Crystal	Symmetry	System	Method	Remark	Result
orthorhombic Ti2HfMoSi4	Pmm2	pressurized to 6 GPa	GGA-PBEsol	doubtful	density of states within about 0.2 eV of the Fermi level 0.599 states/eV per atom
Ni2AlSe2	I4/mmm	on the lattice of Ni2TlSe2	LAK	-	density of states within about 0.2 eV of the Fermi level 0.979 states/eV per atom
monoclinic TaW6Mo	P2/m	(001) plane strained biaxially by +2%, remaining dimensions unchanged	PBE+SOC	-	density of states within about 0.2 eV of the Fermi level 0.438 states/eV per atom
tetragonal MnPtNi6	P4/mmm	uniaxial strain ε = +2% along [110]	GGA-PBEsol	-	density of states within about 0.2 eV of the Fermi level 1.577 states/eV per atom; spin polarisation near the Fermi level -33.14 %; largest spin moment on one atom 3.117 μB; energy relative to the unstrained cell 3.420 meV/atom; uniaxial stress, positive in tension 4.769 GPa
Pd4Al3Ge	R3	-	GGA-PBE	-	density of states within about 0.2 eV of the Fermi level 0.212 states/eV per atom
trigonal AgPd2AuGe2	P3m1	-	LDA	-	density of states within about 0.2 eV of the Fermi level 0.430 states/eV per atom
trigonal Ni2AuInSb	P3m1	cell parameters taken from Ni2CuInSb	WC	-	density of states within about 0.2 eV of the Fermi level 0.395 states/eV per atom
rhombohedral ordered HgSe0.5Te0.5	R-3m	-	r²SCAN	-	density of states within about 0.2 eV of the Fermi level 0.567 states/eV per atom; mean Fermi velocity 5.914 10⁵ m/s
tetragonal ordered Sn0.5Ge0.5	I-4m2	-	r²SCAN	-	density of states within about 0.2 eV of the Fermi level 0.074 states/eV per atom
tetragonal La2Sb	I4/mmm	-	r²SCAN	-	density of states within about 0.2 eV of the Fermi level 1.194 states/eV per atom
orthorhombic Ti2NTe	Pmm2	cell parameters taken from Hf2NTe	LDA	-	density of states within about 0.2 eV of the Fermi level 1.048 states/eV per atom; largest spin moment on one atom 0.000 μB
tetragonal PbZnSSe	P4/mmm	-	GGA-PBEsol	-	density of states within about 0.2 eV of the Fermi level 0.217 states/eV per atom; mean Fermi velocity 7.323 10⁵ m/s
InPN2	P3m1	on the lattice of InBN2	GGA-PBE	-	density of states within about 0.2 eV of the Fermi level 0.459 states/eV per atom; mean Fermi velocity 3.135 10⁵ m/s
rhombohedral PbSnPBi	R3m	-	GGA-PBE	-	density of states within about 0.2 eV of the Fermi level 0.409 states/eV per atom; mean Fermi velocity 7.027 10⁵ m/s
trigonal TlGaBi2	P3m1	-	GGA-PBEsol	-	density of states within about 0.2 eV of the Fermi level 0.212 states/eV per atom
Al2NAs	Pmn21	+2% uniaxial strain along [100]	GGA-PBE	-	density of states within about 0.2 eV of the Fermi level 0.070 states/eV per atom